Simulation summary

compound	symmetry	case	method	remark	result
Re	#194	freestanding 0.89-nm-thick (0001)-oriented thin film, 4 atomic layers	RPBE on rescaled r²SCAN geometries	not checked against measurements	excess energy over the bulk crystal (0 K) 0.492 eV/atom; excess energy per nominal surface area (0 K) 2.35 J/m²
tantalum nitride (TaN)	#225	freestanding NW (wire axis ∥ [100], D = 0.61 nm), 12 atoms per repeat, as Ta6N6	r2SCAN	not checked against measurements; partly reconstructed from the ideal cut	excess energy over the bulk crystal (0 K) 0.666 eV/atom; excess energy per nominal surface area (0 K) 1.52 J/m²
osmium silicide (OsSi)	#221	freestanding NW (wire axis ∥ [110], D = 0.56 nm), 8 atoms per repeat, as Os4Si4	PBEsol on rescaled r²SCAN geometries	not checked against measurements	excess energy over the bulk crystal (0 K) 1.616 eV/atom; excess energy per nominal surface area (0 K) 2.85 J/m²
AuAl2	Fm-3m	free-standing 2.9 nm thick (100) film, 19 atomic layers, both faces Al-terminated	r2SCAN	not checked against measurements	excess energy over the bulk crystal (0 K, surplus atoms referred to Al metal) 0.129 eV/atom; excess energy per nominal surface area (0 K, surplus atoms referred to Al metal) 1.66 J/m²
Cu-Al compound Cu3Al	#59	freestanding NW (wire axis ∥ [001], D = 0.74 nm), with the a axis shorter than b, 16 atoms per repeat, as Al4Cu12	r2SCAN	not checked against measurements	excess energy over the bulk crystal (0 K) 0.782 eV/atom; excess energy per nominal surface area (0 K) 1.93 J/m²
tantalum silicide (Ta2Si)	#140	freestanding 1.03-nm-thick (100)-oriented thin film, 10 atomic layers, both faces Si-terminated	RPBE on rescaled r²SCAN geometries	not checked against measurements	excess energy over the bulk crystal (0 K, surplus atoms referred to diamond Si) 0.380 eV/atom; excess energy per nominal surface area (0 K, surplus atoms referred to diamond Si) 1.91 J/m²
ZrSi2	Cmcm	free-standing 0.84 nm thick (110) film, 14 atomic layers, both faces Si-terminated and cut 0.37 Å above the next Si layer	RPBE on rescaled r²SCAN geometries	not checked against measurements	excess energy over the bulk crystal (0 K, surplus atoms referred to diamond Si) 0.374 eV/atom; excess energy per nominal surface area (0 K, surplus atoms referred to diamond Si) 1.48 J/m²
HfSi2	Cmcm	free-standing 0.92 nm diameter [100] nanowire, 15 atoms per repeat, as Hf5Si10	PBEsol on rescaled r²SCAN geometries	not checked against measurements; partly reconstructed from the ideal cut	excess energy over the bulk crystal (0 K) 0.880 eV/atom; excess energy per nominal surface area (0 K) 2.03 J/m²
OsAl	Pm-3m	free-standing 0.85 nm thick (110) film, 4 atomic layers	PBEsol on rescaled r²SCAN geometries	not checked against measurements	excess energy over the bulk crystal (0 K) 0.528 eV/atom; excess energy per nominal surface area (0 K) 2.67 J/m²
Mo-Al compound Mo3Al	#223	freestanding NW (wire axis ∥ [100], D = 0.97 nm), 24 atoms per repeat, as Al6Mo18	r2SCAN	not checked against measurements; magnetic here, unlike the bulk, perhaps spuriously	excess energy over the bulk crystal (0 K) 1.242 eV/atom; excess energy per nominal surface area (0 K) 3.17 J/m²
CoSi	P213	free-standing 1.32 nm diameter [111] nanowire, 98 atoms per repeat, as Co49Si49	PBEsol on rescaled r²SCAN geometries	not checked against measurements	excess energy over the bulk crystal (0 K) 0.567 eV/atom; excess energy per nominal surface area (0 K) 2.84 J/m²
Cu-Al compound Cu2Al3	#164	freestanding 1.84-nm-thick (10-10)-oriented thin film, 16 atomic layers, both faces Al-terminated	RPBE on rescaled r²SCAN geometries	not checked against measurements	excess energy over the bulk crystal (0 K, surplus atoms referred to Al metal) 0.114 eV/atom; excess energy per nominal surface area (0 K, surplus atoms referred to Al metal) 1.11 J/m²
Ru-Al compound Ru2Al3	#139	freestanding 1.86-nm-thick (101)-oriented thin film, 31 atomic layers, both faces Al-terminated and cut 0.58 Å above the next Al layer	PBEsol on rescaled r²SCAN geometries	not checked against measurements	excess energy over the bulk crystal (0 K, surplus atoms referred to Al metal) 0.169 eV/atom; excess energy per nominal surface area (0 K, surplus atoms referred to Al metal) 1.87 J/m²
Al-Sc compound Al2Sc	#227	freestanding 1.09-nm-thick (111)-oriented thin film, 9 atomic layers, both faces Al-terminated and cut 1.64 Å above the next Sc layer	RPBE on rescaled r²SCAN geometries	not checked against measurements	excess energy over the bulk crystal (0 K, surplus atoms referred to Al metal) 0.171 eV/atom; excess energy per nominal surface area (0 K, surplus atoms referred to Al metal) 0.81 J/m²
niobium arsenide (NbAs)	#109	freestanding 1.73-nm-thick (100)-oriented thin film, 10 atomic layers	RPBE on rescaled r²SCAN geometries	not checked against measurements	excess energy over the bulk crystal (0 K) 0.262 eV/atom; excess energy per nominal surface area (0 K) 2.02 J/m²
Al-Ti compound Al3Ti	#139	freestanding NW (wire axis ∥ [001], D = 0.43 nm), D022 structure, 8 atoms per repeat, as Al6Ti2	RPBE on rescaled r²SCAN geometries	not checked against measurements; partly reconstructed from the ideal cut	excess energy over the bulk crystal (0 K) 1.655 eV/atom; excess energy per nominal surface area (0 K) 1.78 J/m²
PtSi	Pnma	free-standing 1.35 nm diameter [010] nanowire, 34 atoms per repeat, as Pt17Si17	RPBE on rescaled r²SCAN geometries	not checked against measurements	excess energy over the bulk crystal (0 K) 0.385 eV/atom; excess energy per nominal surface area (0 K) 1.34 J/m²
titanium silicide (TiSi2)	#63	freestanding 1.58-nm-thick (010)-oriented thin film, 11 atomic layers, both faces Si-terminated and cut 1.99 Å above the next Ti layer	RPBE on rescaled r²SCAN geometries	not checked against measurements	excess energy over the bulk crystal (0 K, surplus atoms referred to diamond Si) 0.179 eV/atom; excess energy per nominal surface area (0 K, surplus atoms referred to diamond Si) 1.56 J/m²
tantalum arsenide (TaAs)	#109	freestanding 2.93-nm-thick (001)-oriented thin film, 20 atomic layers, unlike faces with the top one Ta-terminated	RPBE on rescaled r²SCAN geometries	not checked against measurements	excess energy over the bulk crystal (0 K) 0.144 eV/atom; excess energy per nominal surface area (0 K) 1.91 J/m²
Al3Zr	I4/mmm	free-standing 0.42 nm thick (110) film, D023 structure, 3 atomic layers, both faces Al-terminated	RPBE on rescaled r²SCAN geometries	not checked against measurements; partly reconstructed from the ideal cut	excess energy over the bulk crystal (0 K, surplus atoms referred to Al metal) 0.601 eV/atom; excess energy per nominal surface area (0 K, surplus atoms referred to Al metal) 1.16 J/m²
tungsten nitride (W2N)	#141	freestanding 0.21-nm-thick (100)-oriented thin film, 1 atomic layer	r2SCAN	not checked against measurements; magnetic here, unlike the bulk, perhaps spuriously	excess energy over the bulk crystal (0 K) 1.827 eV/atom; excess energy per nominal surface area (0 K) 2.60 J/m²